Simulation summary

Calculations on AlSc2N3 [C2/m] with DFT-PBEsol (remark: doubtful: it includes the strain energy of another functional's geometry) yield an energy per atom referenced to the C2/m-ordered phase with 50% unlike pairs of -46.77 meV/atom.